DFT results

Hf substituting for one N atom 2.1 Å below the (100) surface of TiN, structural relaxation displaces hafnium from the site; RPBE on rescaled rev-vdW-DF2 geometries (remark: the same calculation in rev-vdW-DF2 missed its lab check on pure metals; metastable, as a structure with a displaced host atom lies over 1 eV lower); ΔE<sub>sub</sub> for Hf replacing N, bulk Hf and gas-phase NH<sub>3</sub> − 3/2 H<sub>2</sub> references: 10.87 eV; segregation energy ΔE<sub>seg</sub> referenced to a like site 4.3 Å beneath the surface (negative values favour this site): 0.45 eV
molybdenum replacing one silicon atom 2.8 Å beneath the C54-phase TiSi<sub>2</sub>(131) surface terminated by silicon and titanium, indices refer to a cell with a < b < c; BEEF-vdW on rescaled rev-vdW-DF2 geometries (remark: the same calculation in rev-vdW-DF2 missed its lab check on pure metals); E<sub>sub</sub> (Mo replacing Si, solid Mo and Si as references): 1.24 eV; segregation energy ΔE<sub>seg</sub> referenced to a like site 4.6 Å beneath the surface (negative values favour this site): -0.45 eV
one hydrogen atom incorporated on the zirconium sublattice of ZrSi<sub>2</sub> at 1.1 Å below the silicon-terminated (021) face, axes c < a < b, H sits at the side of the vacancy, whose formation is included; r2SCAN+rVV10 on rescaled rev-vdW-DF2 geometries (remark: the same calculation in rev-vdW-DF2 missed its lab check on pure metals; metastable, as the impurity lies lower away from the site); substitution energy of H for Zr, H from gaseous ½ H<sub>2</sub>, Zr returned to solid Zr: 4.32 eV; segregation energy ΔE<sub>seg</sub> referenced to a like site 4.6 Å beneath the surface (negative values favour this site): -0.42 eV
substitutional La on the Ti site in amorphous Ti<sub>38</sub>B<sub>25</sub>N<sub>37</sub>, arithmetic mean over sites; RPBE on r2SCAN geometries (remark: not checked against measurements; a learned potential made the glass); E<sub>sub</sub> with μ_La and μ_Ti set to the bulk elements: 1.97 eV
one silver atom incorporated on the silicon sublattice of ScSi at 0.4 Å below the scandium-terminated (010) face, c < a < b setting; rev-vdW-DF2 (remark: this method missed its lab check on pure metals); E<sub>sub</sub> (Ag replacing Si, solid Ag and Si as references): 1.40 eV; segregation energy ΔE<sub>seg</sub> referenced to a like site 5.4 Å beneath the surface (negative values favour this site): -0.39 eV
Si-terminated IrSi(011) surface with one Si atom at 2.7 Å depth replaced by Ir, shortest axis b, longest axis c; r2SCAN+rVV10 on rescaled rev-vdW-DF2 geometries (remark: the same calculation in rev-vdW-DF2 missed its lab check on pure metals; a whole plane shifted sideways, so it may depend on the slab's size); E<sub>sub</sub> (Ir replacing Si, solid Ir and Si as references): 3.79 eV
one sulfur atom incorporated substitutionally on the tantalum sublattice 3.3 Å beneath the epsilon-TaN(10-11) surface terminated by nitrogen; RPBE on rescaled rev-vdW-DF2 geometries (remark: the same calculation in rev-vdW-DF2 missed its lab check on pure metals); substitution energy of S for Ta (S referenced to gas-phase H<sub>2</sub>S minus H<sub>2</sub>, Ta to solid Ta): 5.39 eV
Al-terminated RuAl(100) with one Al atom in the surface plane replaced by Ir; BEEF-vdW on rescaled rev-vdW-DF2 geometries (remark: the same calculation in rev-vdW-DF2 missed its lab check on pure metals); E<sub>sub</sub> (Ir replacing Al, solid Ir and Al as references): 2.12 eV; segregation energy ΔE<sub>seg</sub> referenced to a like site 5.8 Å beneath the surface (negative values favour this site): -0.08 eV
Zr replacing one Ni atom at a depth of 3.8 Å in Ni-terminated δ-Ni<sub>2</sub>Si(100), shortest axis b, longest axis c; BEEF-vdW on rescaled rev-vdW-DF2 geometries (remark: the same calculation in rev-vdW-DF2 missed its lab check on pure metals; the clean slab may be magnetic; a whole plane shifted sideways, so it may depend on the slab's size); E<sub>sub</sub> (Zr from Zr(s), Ni to FM Ni(s)): 1.02 eV
Rh in place of one W atom in the top plane of the W(110) surface; RPBE on rescaled rev-vdW-DF2 geometries (remark: the same calculation in rev-vdW-DF2 missed its lab check on pure metals); E<sub>sub</sub> (Rh replacing W, solid Rh and W as references): -0.48 eV; segregation energy ΔE<sub>seg</sub> referenced to a like site 4.4 Å beneath the surface (negative values favour this site): -1.29 eV
Rh(211) (stepped surface) with Mg on one top-plane Rh site; r2SCAN+rVV10 on rescaled rev-vdW-DF2 geometries (remark: the same calculation in rev-vdW-DF2 missed its lab check on pure metals; the slab may have a lower magnetic state); E<sub>sub</sub> (Mg replacing Rh, solid Mg and Rh as references): -1.84 eV; segregation energy ΔE<sub>seg</sub> referenced to a like site 4.5 Å beneath the surface (negative values favour this site): -1.25 eV
substitutional I at the Si site 5.0 Å below the Si/Ti-terminated TiSi(210) surface, b shortest, a longest axis (b < c < a); rev-vdW-DF2 (remark: this method missed its lab check on pure metals); substitution energy of I for Si (I referenced to gas-phase HI minus ½ H<sub>2</sub>, Si to solid Si): 3.61 eV